According to r2SCAN, SrGdCuSe₂S (Cmcm) has a calculated smallest direct gap of 1.64 eV.
At the r2SCAN+rVV10 level, 1T-Gd₂CCl₂ shows an electron effective mass of 0.57 m_0.